| Formula | Space group | Case | Theory | Remark | Result |
|---|---|---|---|---|---|
| ferroelectric orthorhombic HfO2 | - | O_i–H_i pair, charge +1, at a 3-fold site of O, C1 symmetry, atom: the defect's H, with 1 O and 2 Hf as neighbours | r²SCAN | the structure may be metastable in r2SCAN | distance H···O (to the nearest acceptor that the O-H faces) 2.11 Å; distance O···O (to the nearest acceptor that the O-H faces) 2.69 Å; angle O-H···O (to the nearest acceptor that the O-H faces) 117 degrees |
| beta-Ga2O3 | C2/m | N on O's site next to interstitial H, charge 0, at a 3-fold site of O, Cs symmetry | HSE06 at r2SCAN's lattice | - | distance H···O (to the nearest acceptor that the defect's H faces) 1.673 Å; bond length N-H (at the defect) 1.026 Å |
| monoclinic ZrO2 | No. 14 | H_i–La_Zr pair, charge 0, C1 symmetry, atom: the defect's H, with 1 O and 2 Zr as neighbours | r²SCAN | the structure may be metastable in r2SCAN | distance H···O (to the nearest acceptor that the O-H faces) 1.78 Å; distance O···O (to the nearest acceptor that the O-H faces) 2.54 Å; angle O-H···O (to the nearest acceptor that the O-H faces) 131 degrees |
| α-Al2O3 | R-3c | N on O's site next to interstitial H, charge +1, C1 symmetry | PBEsol at r2SCAN's lattice | - | distance H···O (to the nearest acceptor that the defect's H faces) 1.811 Å; bond length N-H (at the defect) 1.045 Å |
| InGaZnO4 | No. 10 | H_i–Al_Ga pair, Ga and Zn ordered in rows, charge +1, C1 but nearly Cs symmetry, atom: the defect's H, with 1 O as neighbours | r²SCAN | - | distance H···O (to the nearest acceptor that the O-H faces) 2.11 Å; distance O···O (to the nearest acceptor that the O-H faces) 2.8 Å; angle O-H···O (to the nearest acceptor that the O-H faces) 127 degrees |